Computed values

monoclinic P21/c ZrO2 with 6.25% cation-site Nd doping and 1.56% of O sites vacant for charge compensation, epitaxial constraint: polar phase (001), biaxial strain -2%, orientation of lowest energy for this phase, 1 SQS, Zr30Nd2O63 by r2SCAN+rVV10 → mean Z* of Nd 4.20 e, mean Z* of Zr 5.29 e, mean Z* of O -2.65 e